With DFT (PBE), we obtain for rhombohedral TaNaN2 (space group R-3m) a V/N of 12.1 A^3/atom. Calculations on monoclinic ordered Hg0.125Zn0.875Te (space group Pm) with PET-OMat-S+D3(BJ) (machine-learned potential) yield a V/N of 29.0 A^3/atom. Calculations on Ba2YTaF12 (space group C222) with DFT (PBEsol) yield a d_max from Ba to its first coordination shell of 3.100 Å. Calculations on orthorhombic ordered AgCl0.6I0.4 (space group Immm) ((001) biaxial strain, ε∥ = +3%, ε⊥ = 0) with GFN1-xTB (tight binding) yield a theoretical minimum direct energy gap of 1.613 eV. With DFT (r2SCAN), we obtain for GeSi3O8 (space group P-4) (+1% biaxial strain in the (001) plane) a V/N of 15.3 A^3/atom. Calculations on orthorhombic Cr2BiAuO6 (space group Pmm2) with DFT (PBEsol) yield a magnetic moment of 0.40 μB per atom. Calculations on monoclinic ZnCd2S3 (space group C2) (under biaxial strain of -1% in the (001) plane) with DFT (PBE) yield a directional harmonic mean hole mass ⟨1/mh*⟩⁻¹ of 0.344 m_e. With MACE-MPA-0 (machine-learned potential), we obtain for V3CN2 (space group R32) a Hill shear modulus of 133.5 GPa, an E_VRH of 352.8 GPa, an elastic constant C11 of 526.4 GPa, an elastic constant C12 of 222.0 GPa, an elastic constant C13 of 203.8 GPa and an elastic constant C33 of 655.4 GPa. Calculations on CaPbZr2O6 (space group Pmm2) with MACE-MPA-0 (machine-learned potential) (remark: without LO-TO splitting) yield a highest phonon wavenumber at q = 0 (without LO–TO splitting) of 713 cm⁻¹. With hybrid DFT (HSE06), we obtain for a sheet of Pb3GeSSe2Te (remark: doubtful) an ionisation energy of 4.93 eV. Calculations on hexagonal Ru3LaAs2 (space group P6/mmm) (under biaxial strain of -0.8% in the (0001) plane) with DFT (PBEsol) yield a cell length a of 5.609 Å, a unit cell dimension c of 3.730 Å, a theoretical density of 9.672 g/cm^3, an average nearest-neighbor distance ⟨dNN⟩ of 2.598 Å, a shortest La–neighbor distance in the first coordination shell of 3.239 Å and a d_max from La to its first coordination shell of 3.730 Å. With MACE-MPA-0 (machine-learned potential), we obtain for hexagonal AlInO3 (space group P63/mmc) a bulk elastic modulus of 179 GPa. Calculations on SiSn (space group R-3m) with SevenNet-l3i5 (machine-learned potential) yield an enthalpy of formation of 0.17 eV/atom. With DFT (PBEsol), we obtain for Mn2Cu3 (space group I4/mmm) (-0.5% uniaxial strain along [100]) a magnetic moment of 1.47 μB per atom. With DFT (r2SCAN), we obtain for monoclinic ordered Hf0.25Zr0.25Ti0.5O2 (space group C2/m) (under biaxial strain of -1% in the (100) plane) a d_max from Hf to its first coordination shell of 2.090 Å and a strain along the (100) plane normal of 1.233 %. With DFT (PBE), we obtain for monoclinic ordered PtGe0.5Si0.5 (space group P21) (constrained to the Co2GeSi lattice) an average nearest-neighbor distance ⟨dNN⟩ of 2.337 Å and a mean distance between the platinum site and the 13 closest atoms of 2.615 Å.